When B2 HfCo (space group Pm-3m) (double counting: fixed, kelvin: 600) is calculated with r2SCAN+DMFT at 600 K with a fixed double counting, the magnetic-ion PDOS normalized to the total DOS at the poorer DMFT gap edge (0 when the gap is absent or determined by a wide band) is 0.00 %.